## O2Si in P6422, no. 181
PBE results
remark: doubtful
directionally averaged hole effective mass (harmonic mean): 2.843 m0

## shandite Ni3S2Sn2, Cl dopant on a S site (Cl_S), 1/8 substitution
PET-MAD-S 1.6 (machine-learned potential) results
substitution energy: 0.72 eV

## ordered W0.5Mo0.5O2 in Cmmm, no. 65
PW91 results
calculated VBM–CBM gap: 0.00 eV

## α-GeTe, (11-20) surface plane, t_film = 16.9 Å
PBE results
mean distance to the closest neighbouring atom: 2.806 angstrom
slab thickness d between the centres of the outermost atoms: 15.07 angstrom
shortest nearest-neighbor distance: 2.778 angstrom

## ordered Si0.5Ge0.5O2 in I41md, no. 109, (110) surface plane, t_film = 4.3 Å
PBE results
conduction band minimum below the vacuum level: 5.68 eV

## ordered Hf0.25Ti0.75Si2 in Amm2, no. 38, neutral vacancy on the Ti sublattice (V_Ti) (site 2 of 2), supercell size: 36 atoms, reference: pure elements
vdW-DF-C09 results
remark: doubtful: it includes the strain energy of another functional's geometry
formation energy E_f: 3.02 eV

## CoFe2Mn in P4/mmm, no. 123
MEAM (force field) results
mean atomic volume: 11.8 Å^3/atom

## As2BaNi2 in C2/m, no. 12, (001) surface plane, t_film = 11.8 Å
PBE results
density of states within about 0.2 eV of the Fermi energy: 0.709 states/eV per atom

## AlBN2 in P3m1, no. 156, (11-20) surface plane, t_film = 10.0 Å
r2SCAN+rVV10 results
ionization potential (IP): 5.25 eV

## tetragonal LaC2 in I4/mmm, (100) surface, 9.7 Å film
PBE results
remark: doubtful: it includes the strain energy of another functional's geometry
surface energy: 1.13 J/m²

## CoNi3Si8 in Pmmm, no. 47, neutral vacancy on the Ni sublattice (V_Ni) (site 2 of 2), supercell size: 24 atoms, reference: pure elements
PBE results
remark: doubtful: it includes the strain energy of another functional's geometry
formation energy E_f: 2.29 eV

## ordered W0.6Mo0.4N in P-6m2, no. 187
PBE results
density of states within about 0.4 eV of the Fermi energy: 0.532 states/eV per atom

## BeCdHgS4Zn in Cm, no. 8
LDA results
electron effective mass m*: 0.12 m0

## ordered Sc0.6In0.4N in C2/m, no. 12, Ti dopant on a Sc site (Ti_Sc) (site 1 of 2), x_Ti = 11.1%
PBE results
lattice parameter a: 10.73 angstrom
b: 3.249 angstrom
lattice constant c: 7.937 angstrom
mean distance between the dopant and its 6 nearest neighbours: 2.190 angstrom
lattice volume change on a per-atom basis: -0.926 %

## ordered Ga0.5Al0.5N in P3m1, no. 156, Pb dopant on a Ga site (Pb_Ga), 1/9 substitution
PBEsol results
calculated width of the largest electronic gap close to EF: 1.454 eV
calculated HOMO-LUMO energy gap ΔEHL: 0.000 eV

## 4H-SnS2 in P63mc, sheet, 1 layer
PBE+D3(BJ) results
energy of cleavage: 0.32 J/m²

## PbTe in Fm-3m, no. 225, (110) surface plane, t_film = 13.5 Å
LDA results
surface energy: 0.43 J/m²

## CsCNO in Pnma, (100) surface, 11.7 Å film
PBEsol results
conduction band minimum below the vacuum level: 1.45 eV

## CsFe2SiAs in I4mm, (100) surface, 5.5 Å film
PBEsol results
magnetization M: 0.77 μB per atom

## AgInTe2 in R3m, no. 160, (11-20) surface plane, t_film = 9.3 Å
PBE results
mean distance to the closest neighbouring atom: 2.772 angstrom
slab thickness d between the centres of the outermost atoms: 8.027 angstrom
shortest nearest-neighbor distance: 2.724 angstrom

## LiHgP in R3m, neutral P vacancy, under +3% of biaxial strain in the (111) plane, 24-atom cell
PBE+D3(BJ) results
calculated HOMO-LUMO energy gap ΔEHL: 0.000 eV

## AgF4La in R-3m, no. 166
HSE06@PBE results
calculated min. direct gap: 4.465 eV

## GaInO3 in R-3, no. 148, (0001) surface plane, t_film = 14.1 Å
MACE-MPA-0 (machine-learned potential) results
surface energy: 1.20 J/m²

## β-N4Si3 in P63/m, no. 176, C dopant on a N site (C_N) (site 1 of 2), 1/16 substitution
PBE+D3(BJ) results
cell spin magnetic moment: 1 μB
largest atomic spin magnetic moment: 0.383 μB

## In3AlGaP3As2 in Cm
PBEsol results
formation energy: -0.29 eV per atom

## CNNb2 in R-3m, no. 166, (10-10) surface plane, t_film = 4.5 Å
PBEsol results
mean distance to the closest neighbouring atom: 2.023 angstrom
slab thickness d between the centres of the outermost atoms: 3.539 angstrom
shortest nearest-neighbor distance: 1.969 angstrom

## ordered Ge0.375Sn0.375Si0.25 in Cm, no. 8
PBE results
crystallographic density Dx: 4.521 g/cm^3
mean distance to the closest neighbouring atom: 2.525 angstrom
lattice parameter a: 10.55 angstrom
b: 4.259 angstrom
lattice constant c: 10.30 angstrom
lattice angle β of the conventional cell: 90.04 deg

## diamond cubic Si in Fd-3m
HSE06 results
calculated VBM–CBM gap: 1.28 eV
observed: band gap 1.11 eV (cubic)

## Hf3O8W in P-4m2, no. 115
r2SCAN+D3(BJ) results
formation energy: -3.21 eV per atom

## TaNbAsP in Imm2, (010) surface, 3.4 Å film
r²SCAN results
mean distance to the closest neighbouring atom: 2.442 angstrom
slab thickness d between the centres of the outermost atoms: 4.745 angstrom
shortest nearest-neighbor distance: 2.402 angstrom

## CdI2-type I2Mg in P-3m1, no. 164, two-dimensional (2D) nanosheet, layer number N = 1
r2SCAN+D3(BJ) results
electron effective mass m*: 0.39 m0

## Rb4CaCd3Cl12 in Im-3m
LDA results
formation energy: -1.82 eV per atom